DFT results

We ran DFT-r2SCAN on an O atom (bonded to 2 Ga and 1 Zn; 2.71 Å from the defect) at an O vacancy holding one H (charge -1; as H on metal; the missing O was bonded to 1 In, 1 Ga and 1 Zn; nearest metals Zn at 1.6 Å, Ga at 2.0 Å, In at 2.5 Å, Ga at 3.2 Å and Zn at 3.7 Å) in amorphous InGaZnO4 with a low mass density of 4.75 g cm⁻³ (remark: such values missed their lab check; a learned potential made the glass; metals trap two of the electrons, and in HSE06 such forms are almost never as stable as charge +1) and found that its ¹⁷O NMR quadrupolar coupling parameter C_Q is 5.57 MHz and its electric-field-gradient (EFG) asymmetry η is 0.63.